| Compound | Case | Method | Remark | Ti 2p3/2 core-level shift with respect to the substrate line [eV] |
|---|---|---|---|---|
| clean (100) surface of TiN | surface Ti atom (bonded to 5 N, and to Si of the adsorbate; 0.1 Å below the adsorbate-free surface's top heavy atom) beside reacted Si(nPr)Cl3 (split into C3H7Cl2Si (on Ti) and Cl (on Ti)), coverage 0.86 per nm² | PBEsol ΔSCF on r²SCAN+rVV10 geometries | its lab check passed, but had no case like this; other products may be lower | -0.07 |
| bare (001) surface of C54-TiSi2 | surface Ti atom (bonded to 8 Si, and to O of the adsorbate; level with the adsorbate-free surface's top heavy atom) beside intact adsorbed H2O, coverage 0.64 per nm² | PBEsol ΔSCF on r²SCAN+rVV10 geometries | its lab check passed, but had no case like this; the thin slab distorts; the surface is metastable, as it has a lower form | 0.61 |